Task: estimate the rev-vdW-DF2//r2SCAN+rVV10 result for the reaction aniline → NHPh* + H* (by N-H scission, opening one of the surface's Si-Si bonds) on Si(100)-(2×1):H with one H per dimer atom (surface cell area 1.18 nm²) (remark: r2SCAN+rVV10 missed its lab check on barriers; the saddle covers only part of the step).
Answer: activation barrier from the adsorbed state 1.03 eV and apparent barrier (transition state vs. separated reactants) 0.65 eV

Q: What does r2SCAN+rVV10 give for the reaction O-SiMe2(NMe2)* + H2O → O-SiMe(NMe2)(OH)* + CH4 (co-reactant's ligand exchange; following O-H* + SiMe2(NMe2)2 → O-SiMe2(NMe2)* + HNMe2; the grafted Si is bonded to one O of the surface) on silanol-terminated SiO2(101) in the α-cristobalite structure, αOH = 4.9 OH/nm² (single silanols only) (1.63 nm² supercell) (remark: this method missed its lab check on barriers; a higher saddle may lie on the way)?
A: The activation energy from the adsorbed state is 2.34 eV, the apparent activation energy (TS relative to the separated reactants) is 1.59 eV and the reverse activation energy from the adsorbed products is 2.85 eV.